Computed values

Nb4SiC2 in Cmcm by DFT-r2SCAN → cell volume per atom 13.6 Å³ per atom
Mg-Ni-Au-Zn compound Mg2Ni2AuZn5 in #127 by DFT-r2SCAN → cell volume per atom 14.7 Å³ per atom
Y-Pt-Cu-Al compound Y2PtCu3Al4 in #115 by DFT-r2SCAN → cell volume per atom 17.4 Å³ per atom
TlPdAuCl6 in Cm by r2SCAN+rVV10 → cell volume per atom 28.2 Å³ per atom
vanadium manganese silicide (V5MnSi2) in #115 by DFT-r2SCAN → cell volume per atom 12.4 Å³ per atom
Ba-La compound Ba7La in #225 by DFT-r2SCAN → cell volume per atom 61.6 Å³ per atom
Gd3Mg3InGa2 in P-62m by DFT-r2SCAN → cell volume per atom 23.9 Å³ per atom
MnPt9Ga2 in P4/mmm by DFT-r2SCAN → cell volume per atom 14.9 Å³ per atom
Ba-Al compound BaAl2 in #129 by DFT-r2SCAN → cell volume per atom 29.3 Å³ per atom
C15H12BrClN2O3 in Cc by r2SCAN+rVV10 → cell volume per atom 10.5 Å³ per atom
ruthenium tungsten selenide (RuW2Se4) in #2 by DFT-r2SCAN → cell volume per atom 21.8 Å³ per atom
Ni-Pt compound NiPt3 in #139 by DFT-r2SCAN → cell volume per atom 14.3 Å³ per atom
calcium copper chromium telluride (CaCuCrTe3) in #11 by r2SCAN+rVV10 → cell volume per atom 25.0 Å³ per atom
Th7Ir3 in P63mc by DFT-r2SCAN → cell volume per atom 27.7 Å³ per atom
iridium indium tin bromide (IrIn2SnBr) in #123 by r2SCAN+rVV10 → cell volume per atom 27.0 Å³ per atom
cesium neptunium sulfide (CsNp2S5) in #71 by r2SCAN+rVV10 → cell volume per atom 25.5 Å³ per atom